Simulation summary

With r2SCAN+rVV10, we obtain for PbInF$_7$ (space group P2$_1$, no. 4) a conduction-band density of states effective mass of 0.47 m_e, a lightest principal electron mass of 0.43 m_e, a heaviest principal electron mass of 0.54 m_e, an interband spacing to the next-higher band at the electron band edge of 2.64 eV, a valence-band DOS effective mass of 13.17 m_e and a smallest principal effective mass of holes of 6.26 m_e. Calculations on monoclinic magnesium tungstate with r2SCAN yield a conduction-band density of states effective mass of 2.92 m_e, a lightest principal electron mass of 2.01 m_e, a heaviest principal electron mass of 6.39 m_e, an interband spacing to the next-higher band at the electron band edge of 0.56 eV, a valence-band DOS effective mass of 7.99 m_e and a smallest principal effective mass of holes of 2.38 m_e. Calculations on ilmenite-type calcium stannate with r2SCAN+rVV10 yield a conduction-band density of states effective mass of 0.39 m_e, a lightest principal electron mass of 0.37 m_e, a heaviest principal electron mass of 0.46 m_e, an interband spacing to the next-higher band at the electron band edge of 3.45 eV, a valence-band DOS effective mass of 15.86 m_e and a smallest principal effective mass of holes of 3.28 m_e. Calculations on BeInF$_5$ (space group C2/c, no. 15) with r2SCAN+rVV10 yield a conduction-band density of states effective mass of 0.70 m_e, a lightest principal electron mass of 0.62 m_e, a heaviest principal electron mass of 0.77 m_e, an interband spacing to the next-higher band at the electron band edge of 2.71 eV, a valence-band DOS effective mass of 6.69 m_e and a smallest principal effective mass of holes of 4.48 m_e. With r2SCAN, we obtain for TlGaF$_6$ (space group Pmmm, no. 47) a conduction-band density of states effective mass of 0.46 m_e, a lightest principal electron mass of 0.39 m_e, a heaviest principal electron mass of 0.55 m_e, an interband spacing to the next-higher band at the electron band edge of 4.02 eV, a valence-band DOS effective mass of 9.76 m_e and a smallest principal effective mass of holes of 2.94 m_e. With r2SCAN, we obtain for SrCd2Br6 (space group P-31m) a conduction-band density of states effective mass of 0.36 m_e, a lightest principal electron mass of 0.36 m_e, a heaviest principal electron mass of 0.41 m_e, an interband spacing to the next-higher band at the electron band edge of 0.87 eV, a valence-band DOS effective mass of 11.38 m_e and a smallest principal effective mass of holes of 1.65 m_e. Calculations on cesium lithium tungstate (space group F$\bar{4}$3m, no. 216) with r2SCAN yield a conduction-band density of states effective mass of 0.57 m_e, a lightest principal electron mass of 0.58 m_e, a heaviest principal electron mass of 0.58 m_e, an interband spacing to the next-higher band at the electron band edge of 0.71 eV, a valence-band DOS effective mass of 16.47 m_e and a smallest principal effective mass of holes of 3.85 m_e. Calculations on Pb$_2$Sn(PO$_4$)$_2$ (space group C2/c, no. 15) with r2SCAN yield a conduction-band density of states effective mass of 1.65 m_e, a lightest principal electron mass of 0.52 m_e, a heaviest principal electron mass of 2.87 m_e, an interband spacing to the next-higher band at the electron band edge of 1.06 eV, a valence-band DOS effective mass of 7.58 m_e and a smallest principal effective mass of holes of 1.87 m_e. With r2SCAN+rVV10, we obtain for ilmenite-type magnesium metastannate (space group R$\bar{3}$, no. 148) a conduction-band density of states effective mass of 0.32 m_e, a lightest principal electron mass of 0.32 m_e, a heaviest principal electron mass of 0.34 m_e, an interband spacing to the next-higher band at the electron band edge of 3.30 eV, a valence-band DOS effective mass of 8.88 m_e and a smallest principal effective mass of holes of 2.45 m_e. Calculations on TlIF$_6$ (space group R$\bar{3}$, no. 148) with r2SCAN yield a conduction-band density of states effective mass of 3.16 m_e, a lightest principal electron mass of 1.34 m_e, a heaviest principal electron mass of 1.54 m_e, an interband spacing to the next-higher band at the electron band edge of 0.42 eV, a valence-band DOS effective mass of 1.95 m_e and a smallest principal effective mass of holes of 1.36 m_e. With r2SCAN+rVV10, we obtain for ZnThTeO6 (space group P312) a conduction-band density of states effective mass of 0.71 m_e, a lightest principal electron mass of 0.66 m_e, a heaviest principal electron mass of 0.78 m_e, an interband spacing to the next-higher band at the electron band edge of 1.96 eV, a valence-band DOS effective mass of 7.57 m_e and a smallest principal effective mass of holes of 2.65 m_e. Calculations on thallium hexafluoroantimonate (space group R$\bar{3}$, no. 148) with r2SCAN yield a conduction-band density of states effective mass of 2.48 m_e, a lightest principal electron mass of 1.10 m_e, a heaviest principal electron mass of 1.57 m_e, an interband spacing to the next-higher band at the electron band edge of 3.01 eV, a valence-band DOS effective mass of 14.14 m_e and a smallest principal effective mass of holes of 4.09 m_e.